DFT results

Task: estimate the HSE06 on r2SCAN geometries result for an O atom (bonded to 2 Ga and 2 Zn; 3.20 Å from the defect) at an O vacancy holding two H (charge 0; as two H on metals; the missing O was bonded to 1 In, 1 Ga and 2 Zn; nearest metals Ga at 1.8 Å, Zn at 2.0 Å, In at 2.2 Å, Zn at 2.3 Å and In at 3.6 Å) in amorphous InGaZnO4 (cooled at 270 K/ps) (remark: such values missed their lab check; a learned potential made the glass).
Answer: ¹⁷O C_Q 4.78 MHz